First-principles data

With PBE, we obtain for Y2ScGaAlN5 (Cm) (remark: doubtful: it includes the strain energy of another functional's geometry) an energy of mixing from Y2Sc2AlN5 and Y2Ga2AlN5 in the Cm structure of 21.79 meV/atom.